With DFT (r2SCAN), we obtain for the Al adatom on Ca-terminated C15 Al2Ca(100) (ideal cut, lowest-energy termination) (remark: not checked against measurements; uses lower magnetic states in which it wasn't relaxed; this ideal face wouldn't be stable in equilibrium) an effective formation energy (against the bulk, stoichiometric crystal at 300 °C) of 0.27 eV.
Calculations on the gas-phase reaction Mg(OMe)2 → MgH(OMe) + HCHO with ωB97M(2)//PBE0-D3(BJ) (remark: not checked against measurements) yield a reaction enthalpy at 298 K of 185.0 kJ/mol.
With rev-vdW-DF2, we obtain for surface decomposition of SiH3F* to SiH2F* + H* on the Si termination of TiSi2(111) in the C54 phase (remark: this method missed its lab check; DFT didn't follow the whole path; the saddle is mainly another motion than the bond's breaking) an activation barrier from the adsorbed reactant of 0.23 eV and an energy of the transition state relative to the gas-phase reactant of -0.22 eV.
With DFT (PBEsol), we obtain for TiO2 in its rutile form ((110) film at +3% biaxial strain, space group Ima2, the ideal rutile cell's axes a ≤ b, single domain at 0 K and fixed strain) (remark: the same calculation in r2SCAN+rVV10 missed its lab check; the cell is polar, so this may be a frozen ferroelectric's response; undoped rutile TiO2 comes out much too soft) a lowest principal static permittivity of 109, a middle principal static permittivity of 141 and a highest principal static permittivity of 372.